Computed values

V,N-codoped polar orthorhombic Hf₀.₅Zr₀.₅O₂ (Pca2₁) with V on 12.5% of cation sites and N on 6.25% of anion sites, unstressed, one Hf₁₄Zr₁₄V₄O₆₀N₄ special quasi-random structure, single-domain, long axis labelled 1, positive 3 along the polarization relative to the fluorite parent phase | r2SCAN+rVV10 (remark: not checked against measurements; uncertain, as one strain is very soft) | 33 component of the piezoelectric strain tensor d: -3.0 pm/V | 31 component of the piezoelectric strain tensor d: -11.1 pm/V | 32 component of the piezoelectric strain tensor d: -1.5 pm/V | 15 component of the piezoelectric strain tensor d: -12.5 pm/V | 24 component of the piezoelectric strain tensor d: 7.3 pm/V
N at the coincidence interface of Rh(111) with N-terminated WC-type TaN(0001), A = 1.00 nm² per solute, coincidence lattice of 16:13 surface meshes, azimuthal rotation 13.9°, TaN strained by 1.5% and 1.5% | PBEsol (remark: the same calculation in r2SCAN missed its lab check; an idealized interface, with no sites tried inside the TaN; the fracture surfaces are metastable) | Δ(2γ_int) per solute atom in the Rice-Wang model, solute on the TaN fracture surface (negative = embrittling): -0.46 eV
gaseous PtH(SiH3)Cl2(CO)2 | ωB97X-D3(BJ) | dipole moment: 5.07 D
gas-phase formation of Zr(SiH₃)Cl₃ and SiH₃Cl from ZrCl₄ and Si₂H₆ by silylation | ωB97M-V//ωB97X-D3(BJ) (remark: not checked against measurements) | enthalpy barrier at 298 K with respect to the free reactants on the singlet potential energy surface: 145.3 kJ mol⁻¹
gaseous Si(SiMe3)Cl3, name: trichloro(trimethylsilyl)silane | r2SCAN-D4//ωB97X-D3(BJ) (remark: this method's mean absolute error is over its lab check's limit) | vertical ionization potential: 9.32 eV
nickel monosilicide (space group Pnma, #62), vacancy-mediated Si self-diffusion, self-diffusion, cell setting with b < a < c | r²SCAN (remark: not checked against measurements; activation energies built on it missed their lab check) | migration barrier Em (∥ [010]): 1.40 eV | upper bound on the barrier to 3D long-range migration, Em: 1.52 eV
tetragonal barium titanate, Sb_Ba | r2SCAN with HSE06 band edges (remark: the perfect host is probably unstable at 0 K; the host's gap is unsure) | E(+3/+1) - E_VBM: 0.67 eV | E_CBM - E(+3/+1): 2.64 eV
the Zr vacancy on Si/Zr-terminated CrB-type ZrSi(111), ideal cut, lowest-energy termination | PBEsol + transition-state theory with r2SCAN vibrations (remark: the same calculation in r2SCAN missed its lab check on pure metals' adatoms; the path runs obliquely to this direction) | log10[Dd (cm²/s)] across [1-10] at T = 300 °C: -25.6 | log10 of the mass-transfer surface diffusivity δs·Ds in cm^3/s across [1-10] at 100 °C, stoichiometric composition: -63.2 | log10 of the mass-transfer surface diffusivity δs·Ds in cm^3/s across [1-10] at 300 °C, stoichiometric composition: -44.5 | log10 of the mass-transfer surface diffusivity δs·Ds in cm^3/s across [1-10] at 400 °C, stoichiometric composition: -39.3
gas-phase ion-pair formation e⁻ + GaH3(SMe2) → GaH2(SMe2)⁺ + H⁻ + e⁻ | B2GP-PLYP-D3(BJ)//ωB97X-D3(BJ) (remark: not checked against measurements) | thermochemical threshold at 0 K: 8.39 eV
hydroxylated monoclinic HfO2(-111), with 2.3 terminal OH and 2.3 bridging OH per nm², surface Hf atom (bonded to 5 O, and to O of the adsorbate; 1.5 Å below the adsorbate-free surface's top heavy atom) beside intact adsorbed butanal, coverage 0.76 per nm² | PBEsol ΔSCF on r2SCAN+rVV10 geometries (remark: its lab check passed, but had no case like this; a bond of the surface opens; less sure for a transition metal in a compound) | binding energy offset of the hafnium 4f7/2 photoemission peak from the substrate's own peak: -0.15 eV
ZrO₂ in the polar orthorhombic Pca2_1 structure with Y replacing 6.25% and Sc replacing 6.25% of the cations, charge-balanced by vacancies on 3.12% of the O sites, fully relaxed, single Zr₂₈Y₂Sc₂O₆₂ SQS | HSE06 (remark: a more distorted form of the stress-free polar phase is lower) | mean strain-clamped static permittivity, electronic plus ionic: 25.8 | εaa(0) at fixed strain, a being the long axis: 21.1 | ε22^S (static): 25.3 | κ along the polar axis c (static, fixed strain): 30.9
the gas-phase reaction Sr(OMe)2 → Sr(OMe) + OMe | ωB97M-V//PBE0-D3(BJ) (remark: not checked against measurements) | BDE_298: 378.8 kJ mol⁻¹ | Gibbs free energy of reaction at 298 K and 1 bar: 342 kJ mol⁻¹ | Gibbs free energy of reaction at 500 K and 1 bar: 314 kJ mol⁻¹ | Gibbs free energy of reaction at 700 K and 1 bar: 286 kJ mol⁻¹